First-principles data

Crystal  Space group  Functional  Result  lab value
barium strontium tin oxide (Ba4SrSn5O15)  P4/mmm  an independent-particle absorption spectrum (r2SCAN+rVV10, shifted to HSE06's gap)  calculated height of the onset of absorption above the band gap 0.60 eV; birefringence at 589 nm 0.000; refractive index at 589 nm 2.03  -
SnO2 (tin dioxide)  P4_2/mcm  HSE  calculated least direct gap 2.68 eV; calculated band gap with spin-orbit coupling 2.48 eV  SnO2 (rutile, P42/mnm): band gap 3.7 eV (0 K); SnO2 (tetragonal): band gap 3.6 eV (bulk value)
TaGeSb  P4/nmm  r2SCAN+rVV10  bulk modulus 142 GPa  -
magnesium titanium nitride (MgTi2N3)  C2/m  GGA-PBEsol  formation energy -1.62 eV/atom  -